Computed values

Compound  Space group  Case  experimental value  Theory  Shear modulus [GPa]  Young's modulus [GPa]
GdAl2  P63/mmc  -  -  r2SCAN  63  150
monoclinic Tl3TmTe6  C2/m  -  -  r2SCAN+rVV10  18  45
cubic Mg3ZrAu4  Im-3m  -  -  r2SCAN  35  94
cubic praseodymium hexaboride (PrB6)  Pm-3m  -  -  PBE  114.5  282
rhombohedral Pa2OsSe  R-3m  -  -  r2SCAN  39  105
rutile zinc fluoride  -  -  shear modulus 39.4 GPa  PBE  34  91
MgCu2Be3  R3m  -  -  r2SCAN  97  229
cubic AcAuSn  F-43m  -  -  r2SCAN+rVV10  20  55
hexagonal Pt2BiSb  P-6m2  -  -  r2SCAN  30  83
triclinic HgVO3  P-1  -  -  r2SCAN+rVV10  22  59
orthorhombic aluminum fluoride (AlF3)  Cmmm  -  -  r2SCAN  72.4  179
orthorhombic Zr3Ir3PbBi2  Imm2  -  -  r2SCAN  48  129
cubic cadmium telluride (CdTe)  Pm-3n  -  CdTe (F-43m): shear modulus 14.2 GPa; CdTe (zincblende, F-43m): Young's modulus 37 GPa  r2SCAN+rVV10  7  19.7
hexagonal Hf2TaB6  P6_3/mmc  -  -  r2SCAN  235.2  549
orthorhombic HoOsB2  Pnma  -  -  PBE  130  324
Nb7Ga  Im-3m  -  -  PBE  49  134
tetragonal Hf2RuAu2  I4/mmm  -  -  r2SCAN  61  165
tetragonal ordered PtCd0.5Zn0.5  P4/mmm  -  -  r2SCAN  62  168
hexagonal thorium monotelluride (ThTe)  P6_3/mmc  -  -  r2SCAN  32  85
LiSiBO4  I-4  -  -  r2SCAN  76.8  184
orthorhombic iron oxyhydroxide (FeO(OH))  P2_12_12_1  -  -  r2SCAN+U  94  234
L10 TaIr  -  -  -  PBE  111.7  295
orthorhombic WCoSi  Cmcm  -  -  r2SCAN  183.5  459
monoclinic ordered W0.5Mo0.5CrRh3  P2_1/m  -  -  r2SCAN  122  313
tetragonal Ba2Co2Al2F3  P4/nmm  -  -  r2SCAN  34  87
hexagonal TaRe6B3  P6_3mc  -  -  r2SCAN  149  394
Eu2NiCuAs2  Pc  -  -  r2SCAN  44  110
CoBe  Pm-3m  no spin  -  r2SCAN  131  326
hexagonal KLiPt  P6_3/mmc  -  -  r2SCAN  14  36
hexagonal Hf3GeB4  P-6m2  -  -  PBE  151  359
orthorhombic Ti3ZnAl6  Cmmm  -  -  r2SCAN  86  208
hexagonal GdTi2B6  P6/mmm  -  -  r2SCAN  226  504